According to PW91, hexagonal LaH2F in P6/mmm (-2% axial strain in the [11-20] direction) has a volume of 17 Å³/atom.
At the DFT-PBE level, monoclinic VNb2Ta3N6 in Pm shows a density of states within about 0.4 eV of the Fermi level of 0.120 states/eV per atom.
According to HSE06@PBE, rhombohedral AlBiS3 in R3c has a calculated smallest direct gap of 2.481 eV.
At the DFT-PBEsol level, rhombohedral ordered RuGe0.25Si0.75 in R3 shows a formation energy of -0.6 eV/atom.
According to DFT-r2SCAN, rhombohedral Co2Te3 in R-3 has a density of states within about 0.2 eV of the Fermi level of 0.344 states/eV per atom, a spin polarisation near the Fermi level of 3.63 % and a largest spin moment on one atom of 1.681 μB.
At the HSE03 level, a sheet of PtZrTiS6 shows a calculated band gap of 1.5 eV.
According to DFT-PBEsol, trigonal ordered Ga0.5Al0.5N in P3m1 ((0001) in-plane biaxial strain of +1%) has a lattice constant a of 3.179 Å, a lattice constant c of 5.074 Å, a density of 4.663 g/cm³, a mean distance to the nearest neighbour of 1.917 Å, a shortest distance from Al to its first shell of neighbours of 1.902 Å and a longest distance from Al to its first shell of neighbours of 1.919 Å.
According to MACE-MPA-0 (machine-learned potential), hexagonal GdSm in P63/mmc has a volume of 33 Å³/atom.
At the WC level, Zr2Ni2In in P4/mbm shows a density of states within about 0.2 eV of the Fermi level of 0.656 states/eV per atom.
At the DFT (LDA) level, MoReSe4 in P-6m2 shows a density of states within about 0.2 eV of the Fermi level of 0.612 states/eV per atom.
At the MACE-MPA-0 (machine-learned potential) level, ZrSi7C8 in P3m1 shows a formation energy of -0.2 eV/atom.
According to PBE+D3(BJ), monoclinic ordered W0.5Mo0.5Te2 in P21/m has a volume of 24 Å³/atom.
At the DFT-r2SCAN level, Pb5SnSe6 in P2/m (+1.6% biaxial strain in the (010) plane) shows a lattice constant a of 7.666 Å, a lattice constant b of 4.296 Å, a lattice constant c of 10.84 Å, a density of 7.575 g/cm³, a mean distance to the nearest neighbour of 3.079 Å and a shortest distance from Sn to its first shell of neighbours of 3.046 Å.
At the EAM (force field) level, W2Mo3 in C2/m (+2% uniaxial strain along [001]) shows an energy relative to the unstrained cell of 6.271 meV/atom and a uniaxial stress, positive in tension of 6.225 GPa.
According to DFT-PBE, rhombohedral ordered AlP0.6As0.4 in R3m has a lowest optical phonon at the zone centre (negative if imaginary) of 56.69 cm⁻¹, a mean electronic relative permittivity of 8.634, a long-wavelength refractive index (mean over directions) of 2.938 and a birefringence (extraordinary less ordinary index) of 0.000.
At the DFT-PBEsol level, tetragonal Ti2ZrBa3S9 in P4mm shows a density of states within about 0.4 eV of the Fermi level of 0.164 states/eV per atom.